Calculated properties

According to ωB97M-V/SMD//B3LYP-D4, the third transition state in the aqueous cleavage of the Si-N bond of SiF3-N(SiH3)2 (a cluster model of silicon nitride) by F⁻ with NH4⁺ (3 further explicit waters, etchant at 1 mol/L, its parts already together, associative path; at this point: H transfer) has a Wiberg bond index of the Si–N bond to the leaving group of 0.52, an IAO charge on the central Si atom of 1.94 e and an IAO atomic charge on the departing N atom of -1.19 e.

At the ωB97M-V/SMD//B3LYP-D4 level, the fifth transition state in the aqueous cleavage of the Si-N bond of Si(OSiH3)2(NH2)-NHSiH3 (a cluster model of silicon oxynitride) by F⁻ (3 further explicit waters, etchant at 1 mol/L, associative path; at this point: H transfer) shows a Wiberg bond index of the Si–N bond to the leaving group of 0.39, an IAO charge on the central Si atom of 1.80 e and an IAO atomic charge on the departing N atom of -0.93 e.

According to ωB97M-V/SMD//B3LYP-D4, TS2 for Si–N bond cleavage in Si(OH)3–NH2 (silicon nitride cluster model) by OH⁻ in water (no further explicit waters, etchant at 1 mol/L, associative path; at this point: Si-N breaks) has a Wiberg bond index of the Si–N bond to the leaving group of 0.20, an IAO charge on the central Si atom of 1.81 e and an IAO atomic charge on the departing N atom of -0.80 e.

At the ωB97M-V/SMD//B3LYP-D4 level, the sixth intermediate in the aqueous cleavage of the Si-N bond of Si(NH2)3-N(CH3)SiH3 (a cluster model of SiCN) by acid hydrolysis with H3O⁺ (3 further explicit waters, etchant at 1 mol/L, associative path; at this point: adduct) shows a Wiberg bond index of the Si–N bond to the leaving group of 0.39, an IAO charge on the central Si atom of 1.72 e and an IAO atomic charge on the departing N atom of -0.77 e.

At the ωB97M-V/SMD//B3LYP-D4 level, the first transition state in the aqueous cleavage of the Si-N bond of Si(NH2)(OH)2-NH2 (a cluster model of silicon nitride) by water (3 further explicit waters, in pure water, associative path; at this point: Si-O forms) shows a Wiberg bond index of the Si–N bond to the leaving group of 0.43, an IAO charge on the central Si atom of 1.79 e, an IAO atomic charge on the departing N atom of -0.77 e and a forming-bond Si–O Wiberg index of 0.25.

According to ωB97M-V/SMD//B3LYP-D4, the fourth intermediate in the aqueous cleavage of the Si-N bond of Si(NH2)3-N(SiH3)2 (a cluster model of silicon nitride) by water (helped by NH3) (3 further explicit waters, etchant at 1 mol/L, associative path; at this point: adduct) has a Wiberg bond index of the Si–N bond to the leaving group of 0.37, an IAO charge on the central Si atom of 1.70 e, an IAO atomic charge on the departing N atom of -1.13 e and a Wiberg index of the Si–O bond just formed of 0.85.

According to ωB97M-V/SMD//B3LYP-D4, TS2 for Si–N bond cleavage in Si(OH)3–NH2 (silicon nitride cluster model) by NH2O⁻ in water (3 further explicit waters, etchant at 1 mol/L, associative path; at this point: H transfer) has a Wiberg bond index of the Si–N bond to the leaving group of 0.55, an IAO charge on the central Si atom of 1.83 e and an IAO atomic charge on the departing N atom of -0.90 e.

According to ωB97M-V/SMD//B3LYP-D4, the fifth transition state in the aqueous cleavage of the Si-N bond of SiF3-NHSiH3 (a cluster model of silicon nitride) by F⁻ with NH4⁺ (3 further explicit waters, etchant at 1 mol/L, its parts already together, associative path; at this point: Si-N breaks) has a Wiberg bond index of the Si–N bond to the leaving group of 0.04, an IAO charge on the central Si atom of 2.04 e and an IAO atomic charge on the departing N atom of -1.02 e.